Simulation summary

DFT-r2SCAN run on c-boron arsenide, substitutional Si impurity at the B site next to As on the B site (Si_B–As_B), q = -1 (remark: such values missed their lab check; one k-point can split like atoms by about 0.3 eV) finished: initial-state shift in As 3d core-electron binding energy (ΔCEBE) from its perfect-crystal value, for a single atom 3.9 Å from the defect center = -1.21 eV